* an O vacancy with added H near the interface of amorphous La2O3 on amorphous SiO2, 1.6 Å into the amorphous SiO2 from interface 1: TASK (remark: one site in one model; a metastable level in HSE06; the passivant doesn't stay bonded at the defect; its depth differs with its charge; the same calculation in HSE06 missed its lab check) ε(+1/0) − E_VBM, a-La₂O₃ 3.87 eV